First-principles data

1. α-cristobalite SiO$_2$(101) surface with a single-silanol density of 4.9 nm⁻², reaction O-H* + VOCl3 → O-VCl3(OH)* (addition across a double bond), 1.63 nm² surface cell: r²SCAN+rVV10 transition-state Bader charge of the reacting V atom 2.14 e